First-principles data

An O atom (neighbours Ga at 1.85 Å (which has 4 O), In at 2.13 Å (5 O), In at 2.14 Å (5 O)) in reduced-density amorphous InGaZnO4 (ρ = 4.75 g cm⁻³) (sample 1, generated by quenching, no defect introduced) was studied in HSE06 ΔSCF on r2SCAN geometries (remark: not checked against measurements; a learned potential made the glass), where its O 1s binding energy relative to the average for oxygen in the defect-free film equals -0.05 eV.